DFT results

According to HSE06, a threefold-coordinated In atom (two As neighbors, one O neighbor, one dangling bond) near the Al2O3/In-terminated InAs(001) interface (0.5 Å into the InAs from interface 2, the lower cation-terminated (001) face of InAs against Al2O3, Fermi level at the VBM of InAs, against H2 molecules) (remark: one site in one model; a charge may be bound only by the small cell; not checked against measurements) has a formation energy in charge state -1, referenced to the H-passivated site of 1.50 eV.